Calculated properties

Crystal & System & Theory & Remark & Result \\
\hline
amorphous In-Ga-Zn-O (In:Ga:Zn = 5:1:3) & metal atom (of those within 4 Å) whose 1s level changes most at an O vacancy (charge +2) & LAK on r2SCAN geometries & such values missed their lab check, which had only other elements; a learned potential made the glass; some sites aren't minima in HSE06; some sites include a lasting rearrangement of the glass & ¹¹⁵In C_Q magnitude (mean of 13 In sites) 263 MHz; lowest absolute value of C_Q(¹¹⁵In) across 13 sites occupied by indium 123 MHz; maximum magnitude of the ¹¹⁵In quadrupolar coupling constant C_Q over 13 In sites 367 MHz; 1σ width of the distribution of indium-115 quadrupolar coupling (C_Q) magnitudes over 13 In sites 68 MHz \\
a-In-Zn-O (cation ratio In:Zn = 5:1) & metal atom (of those within 4 Å) whose 1s level changes most at interstitial H (charge +1) & r²SCAN & such values missed their lab check, which had only other elements; a learned potential made the glass; some sites include a lasting rearrangement of the glass & average absolute ¹¹⁵In quadrupole coupling constant C_Q for the 7 sites where In is bonded to 6 O 137 MHz \\